Calculated properties

Calculations on the reaction Ir(acac)3(g) + 21/2 O2(g) → Ir(s) + 9 CO2(g) + 6 CO(g) + 15/2 H2(g) + 3 H2O(g) (acac: acetylacetonate) with optB88-vdW//rev-vdW-DF2 (remark: this method missed its lab check, putting depositions too far uphill) yield a reaction energy (electronic) of -34.13 eV, a Gibbs reaction energy at 200 °C, all gases at 1 bar each of -44.95 eV, a Gibbs reaction energy at 300 °C, all gases at 1 bar each of -46.86 eV and a Gibbs reaction energy at 400 °C, all gases at 1 bar each of -48.78 eV.

Calculations on the reaction [C6H6N]* + Hf(NMe2)4 → NMe2* + [C6H6N]Hf(NMe2)3* (Hf(NMe2)4 = tetrakis(dimethylamido)hafnium) at a full inhibitor layer of aniline (bound by aniline + OH* → C6H6N* + H2O; 2.3 per nm²) on hydroxylated monoclinic ZrO2(-111), with 4.5 bridging OH per nm² (1.33 nm² cell, gas at 10 Pa) with transition-state theory on HSE06-D3(BJ)//r²SCAN+rVV10 (remark: not checked against measurements; from a constrained structure, not a true saddle; in the adsorbed product the ligand only bridges to the surface; the product can fall back, so it assumes a further step that takes 1 s; the top may be a constrained point on the way into the layer; with estimated vibrations) yield a log10 of the net turnover frequency in s⁻¹ at 150 °C, neglecting competing reactions of -11.2, a log10 of the net turnover frequency in s⁻¹ at 250 °C, neglecting competing reactions of -13.2 and a log10 of the net turnover frequency in s⁻¹ at 350 °C, neglecting competing reactions of -14.5.

With transition-state theory on ωB97M-V//PBE0-D3(BJ), we obtain for the gas-phase reaction SiH2(NMe2)2 + NH3 → SiH(NH2)(NMe2)2 + H2 (remark: not checked against measurements; the barrier from the reactants' complex may be much higher) a lg(k′/s⁻¹) at 200 °C and 100 Pa coreactant partial pressure, pseudo-first-order of -14.4, a lg(k′/s⁻¹) at 300 °C and 100 Pa coreactant partial pressure, pseudo-first-order of -11.6 and a lg(k′/s⁻¹) at 400 °C and 100 Pa coreactant partial pressure, pseudo-first-order of -9.6.

With LAK, we obtain for a stack of amorphous HfO2 between TaN(001) electrodes (interface 2) (remark: one small model of the interface; the same calculation in HSE06 failed its lab check on electron barriers) a metal/oxide valence band offset, E_F − E_V(oxide) of 3.82 eV.

With RPBE on r²SCAN+rVV10 geometries, we obtain for a P4mm PbTiO3(001) slab between two SrO-terminated SrVO3(001) electrodes held at the same potential (abrupt interfaces, cubic-phase perovskite SrVO3 strained to match a single-domain, TiO2-terminated film of 17 cation planes) (remark: the same calculation in HSE06 missed its lab check; sensitive to spin; carriers spilled into the film in r2SCAN+rVV10, so barriers and fields reflect a pinned band edge, not the interface) an n-type SBH (polarization away from the interface) of 0.72 eV, a Φ_n (P pointing toward the interface) of -0.49 eV, a p-type SBH (polarization away from the interface) of 0.98 eV and a p-type SBH (polarization into the interface) of 2.19 eV.

Calculations on magnesium on a molybdenum site at a coherent twin boundary (CTB) on (112) in Mo (Im-3m, cubic) with PBEsol on r²SCAN geometries (remark: not checked against measurements) yield a segregation energy at the site closest to the fault plane (negative = bound) of 0.045 eV and a minimum segregation energy among sites near the fault, negative if attractive of 0.013 eV.

Calculations on the aqueous cleavage of the Si-N bond of Si(OPO(OH)2)(OH)2-NHSiH3 (a cluster model of nitride in phosphoric acid) by HF with H3O⁺ (3 extra explicit H2O, [preassociated etchant] = 1 M, associative mechanism) with LC-ωPBE-D3(BJ)/SMD//B3LYP-D4 (remark: this method missed its lab check; ωB97M-V's Si-N barriers are far below those from measured etch rates) yield a Gibbs free energy of activation ΔG‡ at 25 °C for the greatest climb from the reactants or any previously reached minimum of 21.7 kJ mol⁻¹ and a log₁₀(k_TST/s⁻¹) per bond (25 °C, [preassociated etchant] = 1 M) of 9.0.

Calculations on the reaction SiF2* → SiF* + F* on Ni/Si-terminated NiSi(111) with harmonic transition-state theory on optB88-vdW//rev-vdW-DF2 (remark: the same calculation in rev-vdW-DF2 missed its lab check on barriers; the surface itself rearranges; no saddle, as the path falls straight to the products) yield a log10 k_f(200 °C) in s⁻¹ of 7.3, a log10 k_f(300 °C) in s⁻¹ of 8.2, a log10 k_f(400 °C) in s⁻¹ of 8.8, a log10 of the reverse rate coefficient in s⁻¹ per surface site at 300 °C, for unit coverages of the reacting species of 3.6 and a reactive sticking coefficient at 300 °C (log10) of 0.0.